First-principles data

Within PBEsol, the point defect Va_C⁰ (next to 6 Nb) in trigonal VNbCSn [P-3m1, No. 164] (32-atom supercell, referenced to the pure elements) (remark: doubtful) is found to have an E_f of 2.05 eV.

Within r2SCAN, the point defect v_Zn⁰ (site 1 of 2) in orthorhombic Cu2Zn3 [Fdd2, No. 43] (30-site supercell, μ_Zn at the Zn-rich limit) (remark: doubtful) is found to have an E_f of 0.63 eV.

Within SG4, the point defect Pt_Cu⁰ (site 2 of 3) in rhombohedral PtCu6 [R-3m, No. 166] (28-site supercell, μ_Cu at the Cu-rich limit) (remark: doubtful: it includes the strain energy of another functional's geometry) is found to have an E_f of 0.26 eV.

Within MACE-MPA-0 (machine-learned potential), the point defect v_Te⁰ (site 1 of 4) in monoclinic Ge4STe3 [Cm, No. 8] (32-atom supercell, referenced to the pure elements) is found to have an E_f of 1.75 eV.

The point defect H_i⁰ in orthorhombic CaAu2 [Imma, No. 74] (24-site supercell, μ_Ca at the Ca-rich limit) was studied in PBEsol, where its E_f equals 0.16 eV.

Within PBEsol, the point defect v_Mg⁰ (site 1 of 3) in monoclinic Mg5Rh6Bi [C2/m, No. 12] (36-atom supercell, referenced to the pure elements) is found to have an E_f of 3.26 eV.

A neutral Cu vacancy in LiCuAl2Se4 [I-42m] (32-atom cell, from the pure elements) was studied in WC (remark: doubtful: it includes the strain energy of another functional's geometry), where its E_f equals 0.48 eV.

Within HSE06, the point defect v_Au⁰ in orthorhombic Mg8AuAl2 [Immm, No. 71] (44-atom supercell, referenced to the pure elements) (remark: doubtful: it includes the strain energy of another functional's geometry) is found to have an E_f of 2.00 eV.